First-principles data

According to HSE06 on r2SCAN geometries, F on C's site at the Si core of the 90° Shockley partial in SiC (F-43m) (Burgers vector 1/6⟨112⟩, line along ⟨110⟩, glide plane (111), core structure: glide set, with the double-period reconstruction, one defect per 12.3 Å of line) (remark: the same calculation in r2SCAN missed its lab check in Si) has a binding energy to the dislocation (positive if they attract, Fermi level at mid-gap, charge +1 at the core and +2 in the bulk) of 2.10 eV and a binding energy to the dislocation (positive if they attract, charge +1) of 2.23 eV.
According to HSE06 on r2SCAN geometries, Ru interstitial at the perfect screw (0°) dislocation in Si (Fd3̄m) (Burgers vector 1/2⟨110⟩, line along ⟨110⟩, core structure: glide set, reconstructed with a double period, one defect per 15.4 Å of line) (remark: the same calculation in r2SCAN missed its lab check) has a binding energy to the dislocation (positive if they attract, charge 0) of 0.95 eV.